First-principles data

tetragonal YZrSn (space group P4/nmm); SevenNet-0 (machine-learned potential); elastic constant C44 25.29 GPa; Poisson's ratio νH in the Hill approximation 0.392; isotropic aggregate VP 3.949 km s⁻¹; aggregate shear-wave velocity VS 1.662 km s⁻¹; Debye temperature derived from elastic moduli 187.7 K
monoclinic iodine(I) bromide (space group P21/c); MACE-MPA-0+D3(BJ) (machine-learned potential); enthalpy of formation -0.51 eV per atom [measured: IBr (Cmc21): formation enthalpy = -2.5 kcal/mol (298 K)]
tetragonal AlNiCu4 (space group P4/mmm); GGA-PBEsol (remark: doubtful: it relaxed to a cell whose proportions differ from the given one's by over 8%); density of states within about 0.2 eV of the Fermi energy 0.466 states/eV per atom; elastic constant C11 155.6 GPa; elastic constant C12 188.2 GPa; elastic constant C13 139.4 GPa; elastic constant C33 230.6 GPa; elastic constant C44 110.3 GPa
Y6WO12 (space group R-3), +1.2% uniaxial strain along [0001]; DD-RSH-CAM; computed band gap 6.03 eV
trigonal BaGaBi (space group P3m1); MS2; cell volume per atom 33.2 A^3/atom
monoclinic Li2CaLa3Co3Cu3 (space group C2); PET-OMat-S (machine-learned potential); enthalpy of formation 0.02 eV per atom
RhPt2Ge2 (space group P-3m1); HSE06 hybrid DFT; density of states within about 0.2 eV of the Fermi energy 0.431 states/eV per atom
tetragonal LuZrGe (space group P4/nmm); r2SCAN+D3(BJ)-ATM; enthalpy of formation -0.80 eV per atom
CuHg2BSe4 (space group I-4); GGA-PBEsol; lowest ω_opt(Γ) (< 0 if imaginary) 26.82 1/cm
monoclinic Al2SSe2 (space group Cc), +2% equibiaxial strain in (010); r2SCAN meta-GGA; computed smallest valence-to-conduction band gap at the same k-point 3.121 eV
cubic MnGa (space group Pm-3m); HISS (remark: doubtful; without LO-TO splitting); maximum zone-center phonon frequency (no LO-TO splitting) 174 1/cm
hexagonal SrPdSb (space group P-6m2), +3% axial strain along [1-100] at fixed cross-section; rev-vdW-DF2; lowest ω_opt(Γ) (< 0 if imaginary) 79.41 1/cm
tetragonal RhPdZnAl (space group P4mm), at a pressure of 3 GPa; MACE-MPA-0 (machine-learned potential); lowest ω_opt(Γ) (< 0 if imaginary) 114.1 1/cm
tetragonal CsAgCdTe2 (space group I-4m2); GGA-PBEsol; cell volume per atom 32.3 A^3/atom
monoclinic ordered YInSe1.5S1.5 (space group Cm); HSE06+D3(BJ); computed band gap 1.75 eV
orthorhombic nickel monosilicide (space group Immm); GGA-PBEsol; enthalpy of formation -0.42 eV per atom [measured: NiSi (Pnma): formation enthalpy = -89.6 kJ/mol (298 K)]
monoclinic ordered Mg0.5Zn0.5Se0.75Te0.25 (space group C2), at the lattice parameters of Cd2Zn2Se3Te; HSE06 hybrid DFT; computed smallest valence-to-conduction band gap at the same k-point 2.564 eV
trigonal TiAl2Si2 (space group P-3m1); GGA-PBEsol (remark: doubtful); ρλ along the c-axis 91.52 10⁻¹⁶ Ω m²
monoclinic ordered Ag2Si0.5Ge0.5SeS2 (space group Cm); AM05 (remark: doubtful: it includes the strain energy of another functional's geometry); mixing enthalpy with respect to Cm Ag4SiGeSe6 and Cm Ag4SiGeS6 -16.06 meV per atom
orthorhombic ordered LaTa0.5Nb1.5Ir2 (space group C222); MACE-MPA-0 (machine-learned potential); cell volume per atom 21.4 A^3/atom
tetragonal GaTiO (space group P4/nmm); GGA-PBEsol; density of states within about 0.2 eV of the Fermi energy 0.488 states/eV per atom
monoclinic TeOSe (space group P21/m); AFQMC; cohesive energy Ec 3.008 eV per atom
orthorhombic In3Al2As2Bi3 (space group Imm2); DFT-LDA; cell volume per atom 30.5 A^3/atom
tetragonal AgGa3As2Se2 (space group P-4m2), +2.4% equibiaxial strain in (110); DFT-LDA; cell volume per atom 23.5 A^3/atom
orthorhombic ordered In0.5Al0.5O (space group Pna21); r2SCAN meta-GGA; directionally averaged hole effective mass (harmonic mean) 0.407 m_e
hexagonal Zr3Ti3CoSe2 (space group P-62m); SevenNet-0 (machine-learned potential); cell volume per atom 17.6 A^3/atom
cubic MoPt3 (space group Pm-3m), at the lattice parameters of CrPt3; PET-OMat-S (machine-learned potential); lowest ω_opt(Γ) (< 0 if imaginary) 104.8 1/cm
Sr2FeAuO6 (space group R-3); HSE06 hybrid DFT (remark: not the ground state); magnetic moment per atom 0.50 μ_B/atom
hexagonal GaBNAs (space group P-6m2); GW (G0W0 from r2SCAN); computed band gap 0.39 eV
tetragonal LaCuSi (space group I-4m2); GGA-PBEsol; bulk resistivity at room temperature 97.5 μΩ-cm
rhombohedral ordered CaHg0.5Zn0.5Se2 (space group R3m); PET-MAD-S 1.6 (machine-learned potential); enthalpy of formation -1.22 eV per atom
rhombohedral ordered In0.375Ga0.625P0.25As0.75 (space group R3m); HSE06 hybrid DFT; effective mass of electrons 0.06 m_e